HSE06 ΔSCF on r²SCAN+rVV10 geometries gives an N atom (in C6H20HfLaN3O2; bonded to 2 C and Hf; one of 2 alike) of the adsorbed product of the step La-O-H* + Hf(NMe2)4 → La-O-Hf(NMe2)3* + HNMe2 (earlier: LaCp3 binds at O-H and loses Cp as CpH, then H2O replaces the grafted group's Cp with OH, releasing CpH (twice)) on hydroxylated α-cristobalite SiO₂(101) (single silanols, 4.9 OH/nm²) (0.61 nm⁻² coverage) (remark: not checked against measurements; the product may have lower forms; less sure, as electrons probably drifted into a level that the hole pulls down) a N 1s XPS peak shift in binding energy, with N bonded to 2 C and one Hf in vapor-phase Hf(NMe2)4 set to zero of 0.25 eV.

PBEsol ΔSCF on r²SCAN+rVV10 geometries gives an N atom (in H7HfIN3Si; bonded to H, Si and Hf) of the adsorbed product of the step Hf-N-H* + SiH2I2 → Hf-N-SiH2I* + HI (earlier: HfCl4 binds at N-H and loses Cl as HCl, then NH3 replaces the grafted group's Cl with NH2, releasing HCl (three times)) on β-Si₃N₄ (0001) with surface densities of 6.0 nm⁻² for NH₂ and 6.0 nm⁻² for NH (0.67 nm⁻² coverage) (remark: not checked against measurements; the product may have lower forms) a nitrogen 1s core-electron binding energy shift (ΔCEBE) from N bonded to 3 H in gaseous NH₃ of -4.53 eV.

r²SCAN ΔSCF gives a defect pair of a substitutional N impurity and a substitutional In impurity (N_Si–In_Si) in Si (charge 0, atom: N with 3 Si at 1.91 to 1.92 Å and 1 In at 2.51 Å, part of the defect) (remark: such values missed their lab check; one k-point can split like atoms by about 0.3 eV) a ΔEB(N 1s) relative to N_Si (q = -1) of 1.20 eV, an initial-state contribution to the N 1s core-level shift relative to substitutional N on the Si site in charge state -1 of 1.36 eV and a N 1s XPS shift due to final-state effects (referenced to nitrogen substituting for silicon in the -1 charge state) of -0.16 eV.

PBEsol ΔSCF on r²SCAN+rVV10 geometries gives an N atom (in C6H18HfN3O3; bonded to 2 C and Hf) of the adsorbed product of the step O-Hf(NMe2)3* + O3 → O-Hf(NMe2)2(NMeCH2-OOOH)* (earlier: Hf(NMe2)4 binds at O-H and loses NMe2 as HNMe2) on hydroxylated m-HfO₂(1̄11) with terminal and bridging OH coverages of 2.3 and 2.3 nm⁻² (0.76 nm⁻² coverage) (remark: not checked against measurements; the product may have lower forms) a N 1s XPS peak shift in binding energy, with N bonded to 2 C and one Hf in vapor-phase Hf(NMe2)4 set to zero of -0.58 eV.

PBEsol ΔSCF on r²SCAN+rVV10 geometries predicts that an N atom (in C6H18HfN3; bonded to 2 C and Hf; one of 2 alike) of the adsorbed product of the step O-H* + Hf(NMe2)4 → O-Hf(NMe2)3* + HNMe2 on a-InGaZnO₄ (6.9 OH/nm²) (0.86 nm⁻² coverage) (remark: not checked against measurements; one small patch, and a learned potential made the glass; the surface is metastable, as it has a lower form; the product may have lower forms) has a N 1s XPS peak shift in binding energy, with N bonded to 2 C and one Hf in vapor-phase Hf(NMe2)4 set to zero of -0.61 eV.

RPBE ΔSCF on r²SCAN+rVV10 geometries predicts that an N atom (in C2H6N; bonded to 2 C, and to 2 Ru of the surface) of the adsorbed product of the step Ti(NMe2)4 → Ti(NMe2)3* + NMe2* on pristine ruthenium (0001) substrate (0.99 nm⁻² coverage) (remark: not checked against measurements; the product may have lower forms) has a ΔEB(N 1s) vs. gas-phase Ti[N(CH3)2]4 (N bonded to 2 C and Ti) after adding Φ of the adsorbate-free surface to the Fermi-referenced EB of 0.58 eV.

HSE06 ΔSCF predicts that an N atom (bonded to 4 Ga at 1.95 to 2.00 Å; 1.6 Å into the GaN from the interface) in a stack of (11̄00) GaN capped with Si₃N₄ (remark: atoms' shifts narrowly missed their lab check; one small model of the interface) has a N 1s CLS vs. mean BE inside GaN of -0.05 eV.

PBEsol ΔSCF on r²SCAN geometries gives an O interstitial (Oᵢ) in AlN (charge -2, atom: N with 4 Al at 1.82 to 1.96 Å, 2.4 Å from the defect) (remark: such values missed their lab check) a ΔBE(N 1s) vs. defect-free bulk of -1.64 eV.

r²SCAN ΔSCF on r²SCAN+rVV10 geometries predicts that an N atom (in C9H17N2Zr; bonded to 2 C and Zr, and to Zr of the surface; one of 2 alike) of the adsorbed product of the step O-H* + ZrCp(NMe2)3 → O-Zr(C5H5)(NMe2)2* + HNMe2 on monoclinic ZrO₂(1̄11) hydroxylated to 4.5 bridged OH groups/nm² (0.75 nm⁻² coverage) (remark: not checked against measurements; the product may have lower forms) has a N 1s core-level shift relative to N bonded to 2 C and Zr in gas-phase ZrCp(NMe2)3 of -0.31 eV, an initial-state part of the N 1s shift (relative to N bonded to 2 C and Zr in gaseous ZrCp(NMe2)3) of 0.74 eV and a final-state (screening) part of the N 1s shift (relative to N bonded to 2 C and Zr in gaseous ZrCp(NMe2)3) of -1.05 eV.